Calculated properties

| crystal | space group | system | functional | remark | result | expt. |
|---|---|---|---|---|---|---|
| TiHfS4 | I-4, no. 82 | - | B3PW91 | - | computed Eg (direct) 3.240 eV | - |
| CSi5 | R32, no. 155 | (0001) plane strained biaxially by -0.5% | PBEsol0 | - | computed band gap 1.43 eV | - |
| AlCo6 | R-3, no. 148 | 3 GPa | GGA-PBEsol | - | electronic density of states near the Fermi level (within about 0.2 eV) 1.395 states/eV per atom; electron spin polarization in an energy window around EF -70.39 %; maximum spin magnetic moment on a single atom 1.523 μ_B | - |
| Ir2CoMgB | P4/mmm, no. 123 | - | GGA-PBEsol | without LO-TO splitting | highest-frequency Γ mode without LO–TO splitting 691 cm⁻¹ | - |
| SnCd2GeAs4 | I-42m, no. 121 | [110]–[001] shear strain: +1.5% | GGA-PBEsol | - | electronic density of states near the Fermi level (within about 0.2 eV) 0.111 states/eV per atom; ΔE vs. the undeformed cell 0.598 meV/atom; shear stress 0.478 GPa | - |
| MnPd4Au | P-1 | - | HSE03 | - | electronic density of states near the Fermi level (within about 0.4 eV) 0.490 states/eV per atom; maximum spin magnetic moment on a single atom 4.453 μ_B | - |
| AlIn4Sb5 | Cm, no. 8 | - | r²SCAN | - | computed band gap 0.37 eV | - |
| PtTiS4 | P-3m1, no. 164 | - | r²SCAN+D3(BJ) | - | cell volume per atom 19.1 Å^3/atom | - |
| Hf3Si4C7 | R3m, no. 160 | - | r²SCAN | - | D_calc 6.862 g/cm3; average nearest-neighbor distance ⟨dNN⟩ 1.960 Å; lattice constant a 3.262 Å; cell parameter along the c axis 57.67 Å; average Hf-site bond length (4 nearest neighbors) 2.116 Å | - |
| V2CaSrO7 | C2, no. 5 | - | PET-OMAD-S (machine-learned potential) | - | incompressibility 68 GPa | - |
| Hf2Cu2GeSiAs2 | P-4m2 | - | PET-OMat-S (machine-learned potential) | - | incompressibility 121 GPa | - |
| AgRb5As2 | R-3m, no. 166 | - | PBEsol+D3(BJ) | - | electron band mass 0.19 m₀ | - |
| Al4CoFe3 | P4/mmm, no. 123 | - | GGA-PBEsol | - | lattice constant a 2.838 Å; cell parameter along the c axis 11.37 Å; D_calc 6.065 g/cm3; average nearest-neighbor distance ⟨dNN⟩ 2.458 Å; minimum first-shell coordination distance d_min of Co 2.460 Å; maximum first-shell bond length around cobalt 2.460 Å | - |
| Mo4TaNb3 | P4/mmm, no. 123 | - | MACE-MPA-0 (machine-learned potential) | - | incompressibility 259 GPa | - |
| V2GaS4 | I41/amd | - | r²SCAN | - | computed band gap 0.00 eV | - |
| A15 Mo3Ge | - | - | MACE-MPA-0 (machine-learned potential) | - | cell volume per atom 15.3 Å^3/atom | - |
| ReWNb2S8 | Amm2, no. 38 | - | GFN1-xTB (tight binding) | doubtful: it includes the strain energy of another functional's geometry | energy per atom referenced to the Pmm2-ordered phase with 0% unlike pairs -61.30 meV/atom | - |
| fcc Ag | - | (111) plane strained biaxially by +0.75% | r²SCAN | - | electronic density of states near the Fermi level (within about 0.2 eV) 0.259 states/eV per atom; mean magnitude of the group velocity on the Fermi surface 14.69 10⁵ m/s | - |
| InAg2SbSe4 | Ama2, no. 40 | - | r²SCAN | - | E_f -0.30 eV/atom | - |
| CrTiAs2 | Pmc21, no. 26 | - | HSE | - | net spin moment 0.78 Bohr magnetons per atom | - |
| PdTi5 | P4/mmm, no. 123 | ε_[001] = -0.8%, uniaxial | EAM (force field) | - | ΔE vs. the undeformed cell 0.245 meV/atom; σ (uniaxial, tension positive) -0.279 GPa | - |
| ZnLiPtPd | I4/mmm, no. 139 | same cell size and shape as PdPtAuZn | HSE | - | electronic density of states near the Fermi level (within about 0.2 eV) 0.198 states/eV per atom | - |
| BiCdI | P21/m, no. 11 | - | r²SCAN+D3(BJ) | - | hole effective mass mh* harmonically averaged over directions 0.525 m₀; modulus of rigidity (Hill average) 9.52 GPa; Hill-averaged Young's modulus 24.25 GPa; Voigt-Reuss-Hill Poisson ratio ν_VRH 0.274 | - |
| Lu2S2Te | Immm | - | rSCAN | doubtful: it includes the strain energy of another functional's geometry | E_f -2.08 eV/atom | - |
| Nb2NaKSe6 | Pmm2, no. 25 | - | GGA-PBEsol | - | computed band gap 0.00 eV | - |
| face-centered cubic Ar | - | - | r²SCAN+D3(BJ) | - | D_calc 1.785 g/cm3 | density 1.77 g/cm³ (solid, solid) |
| Cd3Be5S4Se4 | P3m1 | at 4 GPa | DFT-LDA | - | computed band gap 0.55 eV | - |
| Sc2GaAlN4 | I-4 | - | HSE | - | computed band gap 3.98 eV | - |
| Cu2CaSi2 | I4/mmm, no. 139 | - | r²SCAN | - | electronic density of states near the Fermi level (within about 0.2 eV) 0.288 states/eV per atom | - |
| Mo3Se4Te2 | P3m1 | at 3 GPa | r²SCAN+D3(BJ) | - | cell volume per atom 21.4 Å^3/atom | - |
| Ta15Ru | Pm-3m | - | r²SCAN | - | lattice constant a 6.575 Å; D_calc 16.45 g/cm3; average nearest-neighbor distance ⟨dNN⟩ 2.824 Å; minimum first-shell coordination distance d_min of Ru 2.801 Å; maximum first-shell bond length around ruthenium 2.801 Å | - |
| wurtzite ZnSe | P63mc | -2.25% uniaxial strain along [1-100], other dimensions held | HSE | - | computed Eg (direct) 2.389 eV; hole effective mass mh* harmonically averaged over directions 0.370 m₀; ΔE vs. the undeformed cell 3.825 meV/atom; σ (uniaxial, tension positive) -2.374 GPa | unstrained ZnSe (wurtzite, P63mc): band gap 2.8 eV; unstrained ZnSe (zincblende, F-43m): hole mass 0.6 m_e (300 K) |